First-principles data

Q: What does RPBE on r2SCAN+rVV10 geometries give for V adatom on a free-standing GaS monolayer containing a single top-layer S vacancy (remark: not checked against measurements)?
A: The through-plane migration barrier across the sheet from the deepest site is 2.80 eV.

Task: estimate the PBE0-D3(BJ)//ωB97X-D3(BJ) result for the precursor complex for the gas-phase Pt(CH₃)₂(CO)₂ + SiCl₂ → Pt(SiCl₂CH₃)(CH₃)(CO)₂ insertion (2S+1 = 1) (remark: not checked against measurements).
Answer: enthalpy relative to the separated reactants at 298 K -57.0 kJ mol⁻¹

Task: estimate the HSE result for Bi on In's site in bixbyite In2O3 in Ia-3 (C2-symmetric In site, charge +2).
Answer: separation between the bismuth atom and each of its 2 nearest oxygen atoms 2.08 Å, harmonic bismuth–oxygen stretch constant for the 2 closest oxygen atoms 10.7 eV/Å², distance from Bi to each of its 3rd to 4th closest O neighbors 2.12 Å, Bi–O stretching force constant for the 3rd to 4th nearest O atoms 8.6 eV/Å², distance from Bi to each of its 5th through 6th closest O neighbors 2.15 Å and radial spring constant between bismuth and the 5th to 6th closest oxygen atoms 7.0 eV/Å²

Task: estimate the HSE result for Mg on Ga's site next to O on As's site in zinc-blende GaAs in F-43m (in its lowest form at each charge).
Answer: V_rel (q = -1, E_F = VBM) -12.8 Å³, defect relaxation volume in charge state -1 at E_F = E_CBM -31.7 Å³, lowest (most negative or least positive) strain derivative of the formation energy among defect orientations, (001) biaxial tension, charge state -1, Fermi level at the valence band maximum 42 meV/%, maximum dE_f/dε over defect orientations for biaxial tensile strain in the (001) plane, q = -1, E_F at the VBM 114 meV/%, minimum ∂E_form/∂ε over orientations, uniaxial tension along [110] with lateral relaxation, charge state -1, Fermi level at E_v -16 meV/% and max. dE_f/dε over orientations (uniaxial stress ∥ [110], tensile ε > 0, q = -1, E_F = E_VBM) 84 meV/%

Q: What does PBEsol on HSE06 geometries give for the complex formed by Ta substituting for Hf and La substituting for Zr in ordered Hf₀.₅Zr₀.₅O₂ in Pc (polar orthorhombic phase, Hf and Zr in alternate (001) planes, charge -1, spin 1/2, about C1 symmetry, nucleus: O with 1 Ta at 2.05 Å, 1 Zr at 2.15 Å and 1 Hf at 2.17 Å, 2.05 Å from the atom with the most spin)?
A: The isotropic ¹⁷O hyperfine constant A_iso is 3.86 MHz, the ¹⁷O anisotropic hfi parameter (A∥ − a)/2 is -2.86 MHz, the ¹⁷O nuclear quadrupole coupling e²Qq/h is 2.25 MHz and the N↑ − N↓ in the atom's Voronoi cell is 0.036 electrons.

Q: What does HSE give for an adatom of Au on free-standing monolayer BiOCl?
A: The favored charge state with the Fermi energy at the gap centre is 1 e, the highest stable charge state is 1 e and the lowest accessible stable charge state q is -1 e.

Q: What does PBEsol on HSE06 geometries give for the complex formed by N substituting for O and N substituting for O in theta-alumina (charge -1, spin 1/2, on the O site with 3 Al at a mean 1.79 Å and the O site with 3 Al at a mean 1.79 Å, about C2h symmetry, nucleus: O with 3 Al at 1.74 to 1.87 Å, 2.94 Å from the atom with the most spin, mean of 4 alike) (remark: this charge is never the stable one)?
A: The isotropic ¹⁷O hyperfine constant A_iso is 0.77 MHz, the ¹⁷O anisotropic hfi parameter (A∥ − a)/2 is -0.13 MHz, the ¹⁷O nuclear quadrupole coupling e²Qq/h is 3.68 MHz and the N↑ − N↓ in the atom's Voronoi cell is -0.001 electrons.

Q: What does HSE give for (Ba, W) co-doped monoclinic Hf₀.₅Zr₀.₅O₂ (P21/c) with 3.12% Ba and 3.12% W on the cation sites (relaxed lattice parameters and positions (zero stress), one Hf₁₅Zr₁₅BaWO₆₄ SQS, no configurational averaging) (remark: not checked against measurements)?
A: The calculated bandgap (counting any defect levels) is 3.62 eV.

Task: estimate the r²SCAN result for a near-interface V_O–Cl defect in the m-HfO₂(001)/a-SiO₂ stack (defect depth 0.2 Å from interface 1, host m-HfO₂) (remark: one site in one model; the defect moves or rebonds away from this site; includes a wider rearrangement of the stack; its depth differs with its charge; the same calculation in HSE06 missed its lab check).
Answer: trap energy above the monoclinic HfO₂ valence band, +1/-1 transition 3.56 eV

Q: What does rev-vdW-DF2 give for the reaction Rh(MeCp)(chd)* → Rh(cyclo[CH2CHCHCHCHCH])(MeCp)* + H* on Rh(211) precovered with 1.7 (MeCp) per nm² (1.78 nm² cell, chd: 1,3-cyclohexadiene) (remark: this method missed its lab check on clean surfaces' barriers; the layer has a lower arrangement that the search missed; the barrier may be too high, as the path starts above the reactants' lowest state; the saddle has no imaginary mode on a rigid slab; DFT didn't follow the whole path)?
A: The E_a,app (from the gas-phase reactant) is -1.56 eV.

Task: estimate the r2SCAN with half a core hole result for an O atom (neighbours Ga at 1.85 Å (which has 4 O), Ga at 1.92 Å (4 O), In at 2.11 Å (5 O); 2.26 Å from the defect) at an O vacancy (charge +2; the missing O was bonded to 1 In and 2 Ga; nearest metals Ga at 2.0 Å, Ga at 2.3 Å, In at 2.5 Å, Ga at 2.9 Å and Ga at 3.1 Å) in indium gallium oxide (amorphous, 1 In per 2 Ga) (1 eV broadening, energies calibrated against the measured ZnO peak) (remark: not checked against measurements; a learned potential made the glass).
Answer: X-ray absorption cross-section σ at O K-edge peak 1 of 2 1.02 Mb and X-ray absorption cross-section σ at the 2nd of 2 O K-edge peaks 1.33 Mb

Q: What does ωB97M-V/C-PCM//B3LYP-D4 give for Si–N bond cleavage by aqueous HF₂⁻ in the silicon nitride cluster model SiF₃-N(SiH₃)₂ (2 extra explicit H2O, [etchant] = 1 M, associative pathway) (remark: this method missed its lab check; the change with temperature is unreliable; ωB97M-V's Si-N barriers are far below those from measured etch rates)?
A: The log10 of the reaction rate per bond in 1/s from the Eyring equation at 80 °C with 1 M etchant is 4.6.